Simulation summary

Ge (Fd-3m) doped with 1.56 at.% substitutional Mn (6.8×10²⁰ cm⁻³), periodic charge-neutral doping, pristine r2SCAN lattice constants, SOC not included, using the L-valley conduction band edge / r2SCAN (remark: not checked against measurements; its carriers are neither clearly free nor bound; the valence band edge is ill-defined) / ⟨E⟩ − E_VBM of the lowest minority-spin Mn d conduction-band level: 1.32 eV / bottom of the lowest Mn d level in the minority-spin channel of the conduction band, relative to the valence band maximum: 0.820 eV / top of the lowest minority-spin Mn d level in the conduction band above the valence band edge: 2.05 eV / occupancy of the lowest Mn d level in the conduction band, minority spin: 0.0 % / percentage of the lowest minority-spin Mn d level in the conduction band residing on Mn: 43 %